- NaK2I3 (I4/mmm): PET-MAD-S 1.6 (machine-learned potential) atomic volume 40.6 A^3/atom
- Ga2In2PSb3 (P3m1, no. 156): HSE (remark: without LO-TO splitting) maximum zone-center phonon frequency (no LO-TO splitting) 336 cm-1
- SiSnGe2O8 (Imm2, no. 44): GGA-PBEsol incompressibility 229 GPa
- Sn2Ge4SeTe5 (P3m1, no. 156): DFT-LDA calculated electronic band gap 0.40 eV
- AgLiMg2 (Fm-3m, no. 225): r²SCAN ρ(300 K) 4.7 μΩ cm
- Be2Cd2MgTe5 (I-4m2, no. 119): vdW-DF3-opt2 ΔH_f -0.42 eV per atom
- NiK2Sr2O2S2 (I4/mmm, no. 139), lattice parameters set to Sr2K2NiO2Se2 values: GGA-PBEsol lowest zone-center optical phonon frequency (negative if imaginary) 51.99 cm-1
- CoIrRuNb (Pmmm, no. 47): vdW-DF-C09 atomic volume 13.6 A^3/atom
- CuZrGeSi (P4/nmm, no. 129): HSE average DOS within approximately ±0.2 eV of the Fermi level 0.323 states/eV per atom, G_Hill 88.40 GPa, E_VRH 216.4 GPa, elastic tensor component C11 228.3 GPa, elastic tensor component C12 86.20 GPa, elastic tensor component C13 88.43 GPa
- LaSrNO (R3m, no. 160): PET-OMat-S (machine-learned potential) lowest zone-center optical phonon frequency (negative if imaginary) 81.85 cm-1, direction-averaged lattice contribution to the thermal conductivity at 300 K 4.703 W/mK, lattice thermal conductivity κ_⊥ (normal to c) at 300 K 4.998 W/mK, lattice thermal conductivity in the c direction at 300 K 4.112 W/mK, lattice thermal conductivity (κ_xx + κ_yy + κ_zz)/3 at 300 K with one isotope per element 4.707 W/mK
- BiPb2I (R-3m, no. 166): GGA-PBEsol elastic tensor component C44 27.02 GPa, Poisson's ratio ν_H in the Hill approximation 0.283, longitudinal sound speed in the polycrystalline material 2.577 km/s, speed of sound (shear waves, polycrystal) 1.419 km/s, Debye characteristic temperature from elastic data 142.9 K
- La6MoSe12 (R-3): r²SCAN (remark: doubtful: the gap is so narrow that the bands may be inverted) m_h* (harmonic average over directions) 0.770 mₑ